Calculated properties

Within HSE06 on r2SCAN geometries, V substituting for Si at the C core of a 30° Shockley partial in cubic SiC (F-43m) (Burgers vector 1/6⟨112⟩, line along ⟨110⟩, glide plane (111), core structure: glide set, with its core atoms paired along the line, one defect per 12.3 Å of line) (remark: the same calculation in r2SCAN missed its lab check in Si) is found to have a binding energy to the dislocation (positive = attractive) for a mid-gap Fermi level, charge state 0 at the core and +1 in the bulk of 0.72 eV, a segregation energy to the dislocation for charge state +1, sign chosen so that positive means attraction of 0.40 eV and a segregation energy to the dislocation for charge state 0, sign chosen so that positive means attraction of 0.77 eV.
Within rev-vdW-DF2, an interstitial Si atom beneath the Rh(110) surface (1.6 Si atoms/nm², most stable site 2.15 to 4.3 Å deep) (remark: metastable, as a structure with a displaced host atom lies over 1 eV lower) is found to have a ν<sub>min</sub>(Si) (lowest of 3 modes, fixed host) of 456 cm-1, a Si vib. freq. (fixed host, 2nd highest of 3 modes) of 482 cm-1 and a ν<sub>max</sub>(Si) (highest of 3 modes, fixed host) of 484 cm-1.
Ir/β-Mo<sub>2</sub>N(001) (single adatom, clean surface) was studied in rev-vdW-DF2 (remark: the same calculation in r2SCAN+rVV10 missed its lab check on barriers; the adatom is metastable, as it's lower once it enters or rearranges the surface), where its hopping diffusion barrier E<sub>hop</sub> along the lowest-barrier direction equals 1.415 eV and its activation energy for adatom hopping in the second easiest direction equals 1.436 eV.
The band of the torsion of OH bonded to Hf (the lower in wavenumber of 2 such; one mode per cell) at the reacting site before the step O-Hf(C5H5)(OH)2* + H2O → O-Hf(OH)3* + CpH (earlier: HfCp(NMe2)3 binds at O-H and loses NMe2 as HNMe2, then H2O replaces the grafted group's NMe2 with OH, releasing HNMe2 (twice)) on α-cristobalite SiO<sub>2</sub>(101) slab bearing 4.9 single silanols (≡Si-OH) per square nanometer of surface (1.6 nm² cell) was studied in r2SCAN+rVV10 (remark: less sure, as it couples to atoms that were held), where its fraction of the band's vibrational character from the assigned motion equals 77 %.
Hafnium diffusion via vacancies in hexagonal TaSi<sub>2</sub> (P6<sub>2</sub>22) (on Ta's site, paired with a vacancy of Ta) was studied in optB86b-vdW on r2SCAN geometries (remark: not checked against measurements), where its E<sub>b</sub>(solute–vacancy), with E<sub>b</sub> > 0 for attraction equals 0.10 eV.
The etch step (*Si)3Si(CH3) + HF(g) → (*Si)2SiF(CH3) + *SiH (HF breaking the Si-Si back bond) on Si(111), with one H on each top Si atom (1.15 nm² cell) was studied in r2SCAN+rVV10, where its product Si-F bond length (new bond) equals 1.63 Å and its product Si-H bond length (new bond) equals 1.49 Å.
Within DFT-r2SCAN, an O atom (bonded to 3 In and 1 Zn at 2.04 to 2.17 Å) (the lower in coupling of 2 such) in amorphous oxide of In and Zn in the atomic ratio 2:1 (defect-free, quenched sample 5) (remark: such values missed their lab check; a learned potential made the glass; the sign means little, as η is near 1) is found to have a NQCC C_Q for ¹⁷O of 0.90 MHz and an electric-field-gradient (EFG) asymmetry η of 0.93.
The Ta<sub>i</sub> defect in zircon (ZrSiO<sub>4</sub>) was studied in DD-RSH-CAM (remark: a lower state may be missing; spin-orbit coupling matters here, and is left out; less sure for a partly filled d or f shell; this method missed its lab check), where its (+2/+3) level relative to the valence band maximum equals 4.72 eV, its (+2/+3) level's depth below the conduction band minimum equals 3.28 eV, its (+1/+2) level relative to the valence band maximum equals 5.67 eV, its (+1/+2) level's depth below the conduction band minimum equals 2.33 eV, its (0/+1) level relative to the valence band maximum equals 6.21 eV and its (0/+1) level's depth below the conduction band minimum equals 1.79 eV.
Within DFT-HSE06, a Si vacancy with added 2 H near the interface of pseudomorphic Si0.75Ge0.25 on Si(001) (3.4 Å into the Si from interface 1) (remark: one site in one model; a nearby site is lower; a lower state of another sort isn't counted; not checked against measurements) is found to have an E<sub>pass</sub> (vs. H<sub>2</sub> molecules, E<sub>F</sub> at Si<sub>0.75</sub>Ge<sub>0.25</sub> midgap, exothermic if negative) of -1.62 eV.
An O atom (bonded to 2 In and 1 Ga; 3.56 Å from the defect) at interstitial H (charge -1; as a hydroxyl; nearest metals In at 2.6 Å, In at 2.6 Å, Ga at 2.7 Å, In at 2.7 Å and Ga at 3.0 Å) in amorphous In-Ga-Zn oxide (In:Ga:Zn = 3:2:1) was studied in LAK on r2SCAN geometries (remark: such values missed their lab check; a learned potential made the glass; it may ionize in a larger cell; metals trap two of the electrons, and in HSE06 such forms are almost never as stable as charge +1), where its NQCC C_Q for ¹⁷O equals 4.36 MHz.
Within DFT-r2SCAN, Sn migration by the vacancy mechanism in NbB2 (P6/mmm) (on Nb's site, paired with a vacancy of Nb) is found to have a Q<sub>B</sub>(Sn, TS) from Bader charge analysis of 0.96 e, a local magnetic moment on Sn in the transition state of 0 μ_B, a transition-state relaxation volume of 8.6 Å³, a shortest Sn-B interatomic distance at the saddle point of 2.32 Å and a shortest Sn-Nb interatomic distance at the saddle point of 2.54 Å.
Within HSE06 ΔSCF on r2SCAN+rVV10 geometries, a C atom (bonded to 3 H and C; one of 4 alike) of intact adsorbed Si(OEt)4 on amorphous Al<sub>2</sub>O<sub>3</sub> bearing 7.2 OH groups per square nanometer (coverage 0.45 per nm²) (remark: its lab check passed, but had no case like this; one small patch, and a learned potential made the glass; the surface is metastable, as it has a lower form) is found to have a C 1s core-level binding energy (CLBE, from the surface's pre-adsorption vacuum level, aligned to one measured peak) of 290.53 eV.
the surface reaction CH<sub>3</sub>CH<sub>2</sub>OH_ads → CH<sub>2</sub>CH<sub>2</sub>OH_ads + H_ads on Ru(0001) with 2.9 × 10¹⁴ cm⁻² of preadsorbed CH<sub>2</sub>CHCH<sub>2</sub> (1.02 nm² cell) was studied in harmonic transition-state theory on optB88-vdW//rev-vdW-DF2 (remark: the same calculation in rev-vdW-DF2 missed its lab check on clean surfaces' barriers; any barrier to entering the layer is left out), where its log10 of the reactive sticking coefficient at 300 °C, neglecting site blocking by the layer equals -6.3.
Within r2SCAN molecular dynamics, a recoiling O atom in Si2N2O (sinoite structure, axes c < b < a, bonded to 2 Si, 200-atom cell at 0 K, kicked about 3° off [100], 18° from pointing at a bonded neighbour, on a line that passes 0.5 Å from the Si atom 1.6 Å ahead, one trajectory after a recoil of 35.7 eV) is found to have a recoil atom kinetic energy after 2.71 fs of 23.21 eV, a recoil atom kinetic energy after 3.84 fs of 11.71 eV, a recoil atom kinetic energy after 5.9 fs of 7.69 eV, a recoil atom kinetic energy after 8.6 fs of 9.41 eV, a recoil atom kinetic energy after 12.56 fs of 7.94 eV and a recoil atom kinetic energy after 19.15 fs of 7.18 eV.
An F atom (bonded to 2 Al of the surface) of reacted NF3 (split into N (on Al) and 3 × F (on Al)) on clean Al(111) surface (coverage 0.91 per nm²) was studied in RPBE ΔSCF on r2SCAN+rVV10 geometries (remark: its lab check passed, but had no case like this; other products may be lower), where its F 1s BE (vs. E<sub>F</sub>, one-point calibration to experiment) equals 685.88 eV.
Within ωB97M-V/C-PCM//B3LYP-D4, In(OH)<sub>2</sub>(H<sub>2</sub>O)–AsH<sub>2</sub> + H<sub>3</sub>O⁺(aq) (In–As acid hydrolysis, InAs cluster model) (4 further explicit waters, etchant at 1 mol/L, hydrolysis) (remark: this method missed its lab check; includes the metal's uptake of water; the metal may hold too few waters) is found to have a G(reactant complex) − G(separated reactants) at 25 °C of -65.1 kJ mol⁻¹, a TS1 free energy relative to the separate reactants at 25 °C (3 H transfers) of 48.0 kJ mol⁻¹, a free energy of the intermediate with respect to the isolated reactants at 25 °C (bond unbroken, no new group on the metal center except water) of -9.5 kJ mol⁻¹, a ΔG of TS2 vs. separated reactants (In–As cleavage, 25 °C) of 5.5 kJ mol⁻¹ and a free energy of the product complex with respect to the isolated reactants at 25 °C of -14.8 kJ mol⁻¹.
Within r2SCAN-D4/SMD//B3LYP-D4, H<sub>3</sub>PO<sub>4</sub>-mediated Si–O bond scission in the SiO<sub>2</sub> model cluster SiF<sub>3</sub>-OSiH<sub>3</sub> in water (no further explicit waters, etchant at 1 mol/L, associative path) (remark: this method missed its lab check) is found to have a Gibbs energy of activation at 25 °C taken as the largest increase from the reactants or any preceding minimum of 53.5 kJ mol⁻¹ and a log10 of the Eyring rate constant per bond (s⁻¹) at 25 °C and 1 M etchant of 3.4.
The Si<sub>Hf</sub>–Si<sub>Hf</sub> complex in ordered Hf<sub>0.5</sub>Zr<sub>0.5</sub>O<sub>2</sub> (Pc) (polar orthorhombic phase, Hf and Zr in alternate (001) planes, charge -1, spin 1/2, about C1 symmetry, nucleus: Si with 5 O at 1.71 to 1.83 Å, part of the defect, 6.45 Å from the atom with the most spin) was studied in DD-PBE0 on HSE06 geometries (remark: this charge is never the stable one; the isotropic part lacks core polarization), where its isotropic HFCC of ²⁹Si equals -0.01 MHz and its ²⁹Si dipolar hyperfine coupling T (A∥ = a<sub>iso</sub> + 2T) equals -0.12 MHz.
Within DD-PBE0 on HSE06 geometries, Sc on Hf's site next to Ta on Hf's site in monoclinic HfO2 (P21/c) (charge -1, spin 1/2, about C1 symmetry, nucleus: Sc with 7 O at 2.06 to 2.34 Å, part of the defect, 3.25 Å from the atom with the most spin) (remark: not checked against measurements) is found to have a C<sub>Q</sub>(⁴⁵Sc) of -8.40 MHz.
Within PBEsol on r2SCAN geometries, Sb_W substitutional defect in amorphous W<sub>2</sub>C (mean over sites) (remark: not checked against measurements; a learned potential made the glass; only 1 site gave a value; sites were chosen for an easy hop of the host's atom) is found to have a hopping barrier to a neighbouring vacant W site of 0.70 eV and a Q − Q<sub>self</sub> for the vacancy hop, with W as the self-diffusing atom (barrier difference less binding) of 0.30 eV.
substitutional nitrogen on the oxygen site in the vicinity of the polar-face 4H-SiC/SiO<sub>2</sub> interface (0.9 Å into the amorphous SiO2 from interface 1, the Si face, (0001), of 4H-SiC against SiO2, at a site bonded to 2 Si) was studied in TASK (remark: one site in one model; one charge is only metastable; its rebonding leaves an atom further out short of a bond; the same calculation in HSE06 missed its lab check), where its (+1/0) charge transition level above the VBM of 4H-SiC equals -0.72 eV.
Within harmonic transition-state theory on rev-vdW-DF2, CH<sub>2</sub>C(ads) → CHC(ads) + H(ads) on Ir(111) at a N precoverage of 3.9 nm⁻² (1.03 nm² cell) (remark: this method missed its lab check on clean surfaces' barriers) is found to have a log10 of the rate constant of the forward reaction in s⁻¹ at 200 °C of -2.7, a log10 of the rate constant of the forward reaction in s⁻¹ at 300 °C of 0.2, a log10 of the rate constant of the forward reaction in s⁻¹ at 400 °C of 2.2 and a log10 of the reverse reaction rate per site in s⁻¹ at unit coverages and 300 °C of 6.1.
Within DFT-r2SCAN, an In atom (bonded to 6 O at 2.12 to 2.43 Å) in amorphous oxide of In and Zn in the atomic ratio 1:2 (defect-free, quenched sample 7) (remark: such values missed their lab check, which had only other elements; a learned potential made the glass) is found to have a nuclear quadrupole interaction constant C_Q(¹¹⁵In) of 132 MHz and an electric-field-gradient (EFG) asymmetry η of 0.29.
An O atom (neighbours Zn at 1.98 Å (which has 4 O), Zn at 2.11 Å (3 O), In at 2.13 Å (6 O), In at 2.16 Å (5 O); 2.82 Å from the defect) at an O vacancy (charge 0; the missing O was bonded to 2 In and 1 Zn; nearest metals Zn at 1.7 Å, In at 1.8 Å, In at 2.3 Å, Ga at 3.2 Å and Ga at 3.2 Å) in amorphous InGaZnO4 (cooled at 270 K/ps) (1 eV broadening, energy scale calibrated to ZnO's measured peak) was studied in r2SCAN with half a core hole (remark: not checked against measurements; a learned potential made the glass), where its peak absorption cross section at the oxygen K edge (1st peak out of 2) equals 0.86 Mb and its O K-edge XAS peak cross-section (peak 2 of 2) equals 1.05 Mb.